PBE0-D3(BJ) run on the gas-phase reaction SiH2Cl2 → SiHCl + HCl (remark: not checked against measurements; the saddle lies below the separated products) finished: ΔH‡_298K for a single step = 280.7 kJ mol⁻¹, ΔS^‡ for one step at 298 K, 1 bar = 21 J/(mol K)
PW6B95-D3(BJ)//ωB97X-D3(BJ) run on the gas-phase ligand exchange B(CH3)3 + AlCl3 → BCl(CH3)2 + Al(CH3)Cl2 (remark: not checked against measurements; the saddle lies below the separated products) finished: enthalpy barrier at 298 K with respect to the free reactants on the singlet potential energy surface = 16.2 kJ mol⁻¹
ωB97M-V//PBE0-D3(BJ) run on gas-phase reaction Ir(C5Me5)(cod) + NH3 → Ir(NH2)(cod) + C5Me5H, cod: 1,5-cyclooctadiene (remark: not checked against measurements; the saddle lies below the separated products; the functionals disagree widely; the barrier from the reactants' complex may be much higher) finished: one-step activation enthalpy at 298 K relative to the separated reactants = 191.2 kJ mol⁻¹, one-step Gibbs free energy barrier at 298 K and 1 bar relative to the separated reactants = 243 kJ mol⁻¹, one-step Gibbs free energy barrier at 500 K and 1 bar relative to the separated reactants = 279 kJ mol⁻¹, one-step Gibbs free energy barrier at 700 K and 1 bar relative to the separated reactants = 314 kJ mol⁻¹
ωB97M-V//PBE0-D3(BJ) run on gas-phase reaction BH2N(C(CH3)(NCH3))(CH3) → CH3NC(CH3)NCH2 + BH3 (remark: this method missed its lab check on main-group barriers; the saddle lies below the separated products) finished: activation enthalpy ΔH‡ at 298 K, one step = 144.1 kJ mol⁻¹
CCSD(T)//PBE0-D3(BJ) run on the gas-phase reaction Sb(OEt)3 → Sb(OH)(OEt)2 + C2H4 (remark: not checked against measurements) finished: ΔH‡_298K for a single step = 253.4 kJ mol⁻¹
r2SCAN+rVV10//PBE0-D3(BJ) run on gas-phase reaction Cu(acac)2 → Cu(acac)(CH3) + CH3C(O)CHCO, acac: acetylacetonate (remark: the same calculation in ωB97M-V missed its lab check on main-group barriers; the saddle lies below the separated products; a bond opens before this saddle, over an unknown barrier) finished: activation enthalpy ΔH‡ at 298 K, one step = 204.1 kJ mol⁻¹
ωB97M(2)//PBE0-D3(BJ) run on gas-phase reaction Pt(dmap)2 + H2O → Pt(OH)(dmap) + Hdmap, dmap: 1-dimethylamino-2-propoxo (remark: not checked against measurements; the saddle lies below the separated products; the barrier from the reactants' complex may be much higher) finished: one-step activation enthalpy at 298 K relative to the separated reactants = 95.6 kJ mol⁻¹
r2SCAN-D4//PBE0-D3(BJ) run on gas-phase reaction Hf(N(CH3)2)3Cp → HfH(N(CH3)2)2Cp + CH3NCH2 (remark: the same calculation in ωB97M-V missed its lab check on main-group barriers) finished: activation enthalpy ΔH‡ at 298 K, one step = 189.6 kJ mol⁻¹